Computed values

| crystal | symmetry | case | method | remark | result |
|---|---|---|---|---|---|
| Ti diffusion along the Σ17 (530)[001] symmetric tilt grain boundary in bcc Mo | - | - | DFT-PBEsol | the same calculation in r2SCAN missed its lab check; may depend on the cell's width | activation energy in the easiest direction minus the bulk value -1.69 eV; Qgb − Qv + E_seg (minimum over directions, E_seg < 0 for segregation) -1.58 eV |
| otherwise H-covered Si(001)-2×1 | - | band of the Si-Cl stretch of Cl bonded to Si (2 modes per cell) at the reacting site after the step SiH2Cl2(g) → SiH2Cl* + Cl* (at the two atoms of one dimer (bare Si and bare Si)), 2.4 nm² cell | DFT-PBEsol | not checked against measurements; the product may have lower forms; rough, from few k-points | per-cell infrared absorption intensity summed over x and y in the surface plane 63 km/mol |
| alpha-aluminium oxide | - | complex of substitutional carbon on the oxygen site and substitutional fluorine on the oxygen site, charge +1, spin 1, about C1 symmetry, nucleus: C with 4 Al at 1.93 to 2.10 Å, part of the defect and with the most spin | r2SCAN on HSE06 geometries | the ground state is unsure; in a test radical the isotropic part was over 25% off the all-electron value | isotropic HFCC for ¹³C 73.1 MHz; anisotropic ¹³C HFC A_aniso (A∥ = A_iso + 2A_aniso) -34.8 MHz |
| ordered Hf₀.₅Zr₀.₅O₂ | Pc, monoclinic | complex of substitutional scandium on the hafnium site and substitutional yttrium on the zirconium site, polar orthorhombic phase, Hf and Zr in alternate (001) planes, charge -1, spin 1/2, about C1 symmetry, nucleus: Hf with 7 O at 2.03 to 2.26 Å, 4.55 Å from the atom with the most spin | DFT-HSE06 | this charge is never the stable one; the isotropic part lacks core polarization | smallest-magnitude principal value of the ¹⁷⁷Hf hyperfine tensor 2.67 MHz; intermediate-magnitude principal value of the ¹⁷⁷Hf hyperfine tensor 2.75 MHz; ¹⁷⁷Hf A-tensor eigenvalue of largest magnitude 7.53 MHz |
| Ge-Si bond oxidation by H₂O₂ + F⁻ (aqueous, SiGe cluster model GeH(SiH₃)₂-SiH₃) | - | 3 further explicit H2O molecules, [etchant] 1 M, preassociated, alternative path, multistep oxidation pathway | ωB97M-V/C-PCM//B3LYP-D4 | this method missed its lab check; rough, as a constrained structure stands in for a saddle; ωB97M-V's barriers for Ge and SiGe are far above those from measured etch rates | Gibbs energy of activation at 25 °C taken as the largest increase from the reactants or any preceding minimum 98.2 kJ mol⁻¹ |
| Ta4N5 | I4/m | Ga on N's site, the lowest of the inequivalent sites | DFT-r2SCAN | not checked against measurements | dissolution energy of Ga with bulk Ga and N₂ as reference states 4.83 eV |
| an N dangling bond (backed by two Si and one Ga) near the interface of Si3N4 on the polar faces of Al0.25Ga0.75N | - | 1.1 Å into the amorphous Si3N4 from interface 1, the metal face, (0001), of Al0.25Ga0.75N against Si3N4, total charge +1, reaction: N-H + H on an anion → bare N + H2 | HISS | one path at one site in one model; the H2 is bound to the site; not checked against measurements | initial state energy (EIS) with respect to the isolated neutral DB, gaseous H₂ and a hole at the Al₀.₂₅Ga₀.₇₅N valence band edge -4.22 eV |
| gas-phase dissociative electron attachment e⁻ + TeMe(NHtBu) → Te(NHtBu)⁻ + CH3 | - | - | B2GP-PLYP-D3(BJ)//ωB97X-D3(BJ) | not checked against measurements | reaction threshold energy from thermochemistry at 0 K 0.55 eV |
| single Mo interstitial in amorphous SiOₓ, x = 1.75 | - | cell average, taking the minimum-energy configuration from each cell | PBEsol on r2SCAN geometries | not checked against measurements; the glass is a bond-switching model; inside a band | (2+/3+) charge transition level above the VBM -1.03 eV |
| FE Hf₀.₅Zr₀.₅O₂(111) (Pca2_1) between (111)-oriented rhodium plates with no voltage across them | - | 6 cation planes thick, ordered alloy, fcc Rh strained to fit the film, abrupt single-domain model, polarization counted from cubic fluorite, with 1/2 O removed and 1/2 N added for each outermost cation at its top interface, polarized toward the top interface | r2SCAN+rVV10 | the same calculation in HSE06 missed its lab check | electron Schottky barrier height with polarization pointing away from the interface 1.99 eV; conduction-band offset from the electrode Fermi level (P toward the interface) 1.71 eV; hole Schottky barrier height with polarization pointing away from the interface 2.60 eV; p-type SBH (polarization into the interface) 2.88 eV |
| the gas-phase ion-pair formation e⁻ + CrO2(OEt)2 → CrO(OEt)2⁺ + O⁻ + e⁻ | - | - | r2SCAN-D4//ωB97X-D3(BJ) | not checked against measurements; the double hybrid and the other functionals disagree | reaction threshold energy from thermochemistry at 0 K 11.46 eV |
| a-Si₂N₂O bearing 1.7 NH₂, 3.4 OH and 3.4 NH per nm² | - | recoil ejection of O from the surface, one trajectory with 17.06 eV imparted along the outward normal to O lying 2.79 Å below the uppermost atom and held to the surface by 2 O-Si bonds, 1.18 nm² surface cell at 0 K | r2SCAN molecular dynamics | a learned potential made the glass | potential energy change at 3.79 fs 1.02 eV; potential energy change at 7.83 fs 3.98 eV; potential energy change at 11.72 fs 7.37 eV; potential energy change at 17.81 fs 9.31 eV; potential energy change at 25.45 fs 9.63 eV; potential energy change at 33.88 fs 10.54 eV |
| tetragonal strontium titanium oxide | - | substitutional mercury on the titanium site, charge -1, spin 1/2, about C1 symmetry, nucleus: O with 1 Ti at 1.91 Å, 1 Hg at 2.09 Å and 4 Sr at 2.56 to 3.04 Å, 2.09 Å from the atom with the most spin, mean of 2 alike | r2SCAN on HSE06 geometries | this charge is never the stable one; some of the distortion may be the host's own | electric quadrupole interaction constant eQV_zz/h of O-17 -6.07 MHz; site spin magnetisation (Voronoi-cell integration) 0.161 electrons |
| bare (0001) face of beta-Si₃N₄ | - | N atom (in C10H29N5Ta; bonded to 2 C and Ta; N-C 1.45 to 1.46 Å, N-Ta 2.06 Å; one of 2 alike) of reacted Ta(NMe2)5 (split into C8H23N4Ta (on N and Si), H (on N) and C2H6N (on Si)), surface coverage 0.67 nm⁻² | PBEsol ΔSCF on r2SCAN+rVV10 geometries | its lab check passed, but had no case like this; the surface is metastable, as it has a lower form; other products may be lower | N 1s core ionization energy (relative to the vacuum level of the surface with no adsorbate, calibrated using one experimental peak) 404.13 eV; N 1s core-level shift with respect to the substrate line 1.32 eV |
| non-crystalline In–Ga–Zn oxide with [In]:[Ga]:[Zn] = 2:1:1 | - | O atom (bonded to 1 In, 1 Ga and 1 Zn at 1.85 to 2.21 Å), pristine, quenched model 8 | r2SCAN with semicore states | such values missed their lab check; a learned potential made the glass | ¹⁷O C_Q 2.33 MHz |
| SiH₃Cl(ads) → SiH₃(ads) + Cl(ads) on WSi₂(112) (tetragonal, Si termination, O precoverage 12.9 nm⁻²) | - | in-plane cell area 1.24 nm² | r2SCAN+rVV10//rev-vdW-DF2 | the same calculation in rev-vdW-DF2 missed its lab check on clean surfaces' barriers; the surface itself rearranges; it may split as it lands; may include a further rebuilding of the surface | forward activation barrier from the adsorbed reactant 1.61 eV |
| hafnium monocarbide (HfC) | Fm3̄m, cubic | substitutional antimony on the hafnium site | PBEsol on r2SCAN geometries | not checked against measurements | solution energy of Sb relative to bulk Sb and bulk Hf 6.70 eV |
| ZB ZnO containing aluminum dopants on 12.5% of cation sites and compensating cation vacancies at a site fraction of 6.25% | - | fully relaxed, single Zn₃₉Al₆O₄₈ SQS | HSE06 on r2SCAN+rVV10 geometries | this method missed its lab check | calculated bandgap energy (counting any defect levels) 2.4 eV |
| clean (001) face of HfO₂ in the monoclinic phase | - | surface Hf atom (bonded to 4 O, and to Cl of the adsorbate; 0.8 Å below the adsorbate-free surface's top heavy atom) beside reacted Cl2 (split into Cl (on Hf) and Cl (on O)), surface coverage 0.95 nm⁻² | r2SCAN ΔSCF on r2SCAN+rVV10 geometries | its lab check passed, but had no case like this; the surface is metastable, as it has a lower form; its calibration, in a metal, may not carry over; other products may be lower; less sure for a transition metal in a compound | Hf 4f7/2 core ionization energy (relative to the vacuum level of the surface with no adsorbate, calibrated using one experimental peak) 22.06 eV |
| transition state of the gas-phase abstraction reaction between MoCl₄ and SiCl₃ to give MoCl₃ and SiCl₄ | - | 2S+1 = 4 | ωB97X-D3(BJ) | - | Mo···Cl separation in the bond undergoing cleavage 2.35 Å; Mo–Cl Mayer BO (bond being broken) 0.73; Si···Cl separation in the nascent bond 2.34 Å; BO_Mayer(Si–Cl) of the forming bond 0.61 |
| transition state for the gas-phase ligand-exchange reaction Ti(CH₃)Cl₃ + BCl₃ → TiCl₄ + BCl₂CH₃ | - | on the singlet potential energy surface | ωB97X-D3(BJ) | - | B···C separation in the nascent bond 2.43 Å; BO_Mayer(B–C) of the forming bond 0.19 |
| α-cristobalite SiO2(101) with 4.9 single silanols per nm² | - | reaction O-SiH3* + AcOH → O-SiH2(OAc)* + H2 (co-reactant's ligand exchange; following O-H* + SiH3(NiPr2) → O-SiH3* + HNiPr2; the grafted Si is bonded to one O of the surface), 1.63 nm² cell | transition-state theory on r2SCAN+rVV10 | this method missed its lab check on barriers | log10(kf/s⁻¹) at 300 °C starting from the adsorbed pre-reaction complex 2.9; log10(kf/s⁻¹) at 400 °C starting from the adsorbed pre-reaction complex 4.1 |
| B1 magnesia | - | substitutional chromium on the magnesium site, total spin moment of 2 μB in the +2 charge state and 3 μB in the +1 charge state | DD-r2SCAN | the carrier changes its orbital on the way; from an extrapolated curve; such barriers missed their lab check, and real ones can be far lower | classical barrier to hole trapping by the defect in charge state +1, from configuration-coordinate curves 0.01 eV |
| Ru(0001) covered by a quarter monolayer of hcp-hollow O in a (2×2) structure | - | band of the skeletal bend at C bonded to three C and Pt (mixed with the skeletal bend at CH bonded to two C and Pt; the higher in wavenumber of 2 such; one mode per cell) at the reacting site after the step Pt(MeCp)Me3 → Pt(MeCp)Me2* + Me*, in-plane cell area of 1.0 nm² | r2SCAN+rVV10 | not checked against measurements; the product may have lower forms | integrated IR absorption intensity per cell, polarised along the surface normal 0.7 km/mol |